Computed values

r2SCAN+rVV10 gives a surface Si atom (bonded to 3 Co and 3 Si, and to C of the adsorbate; level with the adsorbate-free surface's top heavy atom) beside reacted CF3 (split into CF2 (on Co and Si) and F (on Si)) on bare CoSi2(111), ending in a Si-Co-Si trilayer (coverage 0.91 per nm²) (remark: other products may be lower) a minimum Si–Co bond length of 2.23 Å, a longest Si–Co bond of 2.36 Å, a shortest Si–Si bond of 2.58 Å, a d$_{max}$(Si–Si) of 2.60 Å and a Si–C(ads) bond length of 1.93 Å.